Computed values

trigonal ZrPtS3Te (P3m1) by HSE06+D3(BJ) → computed band gap 0.59 eV
tetragonal Y3Cu2Ag (P4/mmm) by PET-MAD-S 1.6 (machine-learned potential) → elastic constant C44 31.70 GPa, Poisson's ratio (Hill average) 0.306, longitudinal speed of sound in a polycrystal 4.161 km/s, transverse speed of sound in a polycrystal 2.200 km/s, elastic Debye temperature 262.0 K
cubic TiNiCuZn (F-43m), Fe_{Cu}, 1-in-8 replacement by r²SCAN+rVV10 → substitution energy 0.12 eV
monoclinic MnCrCo2Ge2 (C2/m) by PBEsol → density of states within about 0.4 eV of the Fermi level 0.846 states/eV per atom, spin polarisation near the Fermi level 2.48 %, largest spin moment on one atom 2.500 μB, energy of mixing from MnCoGe and CrCoGe in the P63/mmc structure -3.237 meV/atom
monoclinic Mg2Cd3HgS6 (Cm) by DSH → computed widest gap near the Fermi level 2.965 eV, computed gap between filled and empty levels 2.965 eV
hexagonal La4Zn3Si5 (P-6m2), Ag_{Zn} (site 1 of 2), 1-in-9 replacement by HSE06 (remark: doubtful) → substitution energy 0.44 eV
monoclinic In5Ga3TeSe7 (Pm) by GW (G0W0@r²SCAN) → computed widest gap near the Fermi level 1.472 eV, computed gap between filled and empty levels 1.472 eV
Li2PdI6 (P-31m) by PET-OMAD-S+D3(BJ) (machine-learned potential) (remark: without LO-TO splitting) → highest zone-center phonon frequency 290 cm-1
Fe2PtAu, thin (110)-oriented layer, thickness of about 8 Å, with substitution of the outermost Au by Li by PBEsol → computed band gap 0.00 eV
tetragonal IrFe4Ru4 (I4/mmm) by PBEsol+DMFT → largest lasting moment of a d shell in the paramagnet 0.989 μB, largest instantaneous moment of a d shell 2.084 μB, mass enhancement of the quasiparticles 2.005
HfTi4C2N3 (R3m), neutral Hf vacancy, 40-atom cell by HSE06 → density of states within about 0.4 eV of the Fermi level 0.208 states/eV per atom
orthorhombic ZrCoSi(100) slab (Pnma), d_slab = 9.6 Å by HSE06 → computed band gap 0.00 eV